First-principles data

crystal  space group  system  functional  remark  result
Ba2ZrTiO6  P4/mmm  +1% biaxial strain in the (110) plane  PET-OMat-S+D3(BJ) (machine-learned potential)  -  E(ε) − E(0) 2.818 meV/atom; average in-plane normal stress (+ tensile, − compressive) 3.167 GPa
ilmenite-type cobalt metatitanate  -  (10-10)-plane biaxial strain: -1.5%  rigid-ion Morse (force field)  -  E(ε) − E(0) 4.478 meV/atom; average in-plane normal stress (+ tensile, − compressive) -4.638 GPa
NbMoN2  Imm2  +3% biaxial strain in the (001) plane  MACE-MPA-0 (machine-learned potential)  -  E(ε) − E(0) 37.28 meV/atom; average in-plane normal stress (+ tensile, − compressive) 18.18 GPa
WGeSi  I4mm  +1.5% biaxial strain in the (001) plane  PET-MAD-S 1.6 (machine-learned potential)  -  E(ε) − E(0) 7.939 meV/atom; average in-plane normal stress (+ tensile, − compressive) 5.804 GPa
MoNbZrN3  P2_1/m  +1% [001] uniaxial strain  MACE-MPA-0 (machine-learned potential)  doubtful: it relaxed to a cell whose proportions differ from the given one's by over 8%  E(ε) − E(0) 1.059 meV/atom; stress along the uniaxial loading direction (positive for tension) 3.045 GPa
HgBe3S2Se2  Pmm2  -2% biaxial strain in the (010) plane  r²SCAN  -  E(ε) − E(0) 7.882 meV/atom; average in-plane normal stress (+ tensile, − compressive) -3.425 GPa
Co7Ti4Ge3Si3  R3m  ε_biax = -3% in the (0001) plane, all other strains zero  r²SCAN  doubtful  E(ε) − E(0) 37.68 meV/atom
GaIn2As2Sb  P-3m1  ε_biax = -2.4% in the (0001) plane, all other strains zero  r²SCAN  doubtful  E(ε) − E(0) 13.53 meV/atom